Calculated properties

With r2SCAN, we obtain for SnSSe in Cc (+0.8% uniaxial strain along [010]) an electron effective mass of 0.33 electron masses. With GLLB-SC, we obtain for ScAlSi2O7 in C2 (-0.75% biaxial strain in the (100) plane) an electron effective mass of 0.76 electron masses. Calculations on InScSi₂O₇ in #5 with PBEsol yield an electron effective mass of 0.52 electron masses. With MS2, we obtain for AlGaN₂ in #156 (+1% uniaxial strain along [0001]) an electron effective mass of 0.22 electron masses. With LDA, we obtain for BiScYLaO₆ in #6 an electron effective mass of 0.99 electron masses. Calculations on AlScO₃ in #146 (-0.5% biaxial strain in the (0001) plane) with PBEsol (remark: doubtful: the k-points may have missed a band edge, or a crossing of bands) yield an electron effective mass of 2.63 electron masses. With LAK, we obtain for TiSiO₄ in #216 an electron effective mass of 3.92 electron masses. Calculations on SnPtTh in #216 with LDA (remark: doubtful) yield an electron effective mass of 0.08 electron masses.